Calculated properties

With DD-PBE0 on HSE06 geometries, we obtain for the magnesium–scandium complex (Mg_{Si}–Sc_{Si}) in 4H-silicon carbide (space group No. 186) (4H polytype, charge -1, spin 1, on the hexagonal site of Si and the quasi-cubic site of Si, about C1 symmetry, nucleus: Sc with 4 C at 2.10 to 2.18 Å, part of the defect, 2.1 Å from the atom with the most spin) (remark: transition-metal guests' couplings missed their lab check; the ground state is unsure) a ⁴⁵Sc isotropic hfc constant of 14.4 MHz and an anisotropic hyperfine constant b of ⁴⁵Sc (A∥ = a + 2b) of 13.6 MHz.